Calculated properties

At the transition-state theory on r2SCAN+rVV10 level, the ligand transfer Cl* + CH3COOH → CH3COO* + HCl, which hands CH3COO to a top Ni atom (originally bonded to 5 Cl) on NiCl2(10-14) (1.44 nm² cell) (remark: this method missed its lab check on barriers; the products lie above the transition state) shows a log10 of the rate of crossing the barrier in s⁻¹ (from the gas at 1 Torr, per free site, 150 °C) of -0.1, a log10 of the rate of crossing the barrier in s⁻¹ (from the gas at 1 Torr, per free site, 250 °C) of 0.1, a log10 of the rate of crossing the barrier in s⁻¹ (from the gas at 1 Torr, per free site, 350 °C) of 0.2, a log10 of the rate constant of crossing the barrier in s⁻¹ (from the adsorbed state, 150 °C) of 0.3, a log10 of the rate constant of crossing the barrier in s⁻¹ (from the adsorbed state, 250 °C) of 2.7 and a log10 of the rate constant of crossing the barrier in s⁻¹ (from the adsorbed state, 350 °C) of 4.3.